## (CH3)3CNH2* dissociation to CH3C(CH2)(CH3)NH2* + H* on CH3/Ru(0001) with 5.9 CH3 species/nm², 1.02 nm² of surface per periodic cell
harmonic transition-state theory on RPBE//rev-vdW-DF2 results
remark: any barrier to entering the layer is left out; may be too fast, as any rise to the separated fragments isn't counted
log10(reaction probability per collision from the gas) at 300 °C, site blocking by the layer ignored: -19.6

## reaction Rh(C2H4)2(Cp)* → Rh(C2H4)(Cp)* + C2H4* on Rh(100)
harmonic transition-state theory on RPBE//rev-vdW-DF2 results
remark: an earlier saddle may be higher
log10 of the reactive sticking probability at 300 °C: -0.2